First-principles data

formula & space group & system & method & remark & result \\
\hline
cubic caesium potassium antimonide & - & O on the Sb site (O$_{\mathrm{Sb}}$) & r2SCAN+rVV10 with HSE06 band edges & - & free-to-bound emission linewidth at room temperature (hole capture in charge state 0) 0.33 eV \\
MnWO4 & P2/c & (010) surface, ending in 2 O over Mn, from the bulk band edges & r2SCAN+U & - & EA 3.4 eV \\
CaRu$_2$GeP(101) surface & I4mm, tetragonal & outermost layer Ge, subsurface Ru & DFT (r2SCAN) & - & work function 4.7 eV \\
strontium nickel tungstate(101) surface & I4/m, tetragonal & outermost layer a half-occupied layer of Ni, subsurface O & r2SCAN+U & - & Δz of surface Ni (positive away from the slab center) -0.51 Å \\
Ba$_3$MgGeN$_4$(001) surface & Pnna, orthorhombic & outermost layer 3 Ba, subsurface 2 N, from the bulk band edges & hybrid DFT (HSE06) & - & E$_{vac}$ − E$_{VBM}$ 2.4 eV \\
ZnGa2SiAs4 & I-42m & As vacancy & r2SCAN with HSE06 band edges & - & spectral width of the emission at room temperature (e⁻ capture, initial q = 0) 0.32 eV \\
ordered GdCBr$_{0.5}$Cl$_{0.5}$ & Cm, monoclinic & - & r2SCAN+rVV10 & - & volume 21 Å3/atom \\
La3Ni3Zn & Cmcm & dilute Si solute & DFT (r2SCAN) & it replaces Zn & solution enthalpy at the solid solubility limit 0.22 eV; volume change -2.4 Å³ per solute atom \\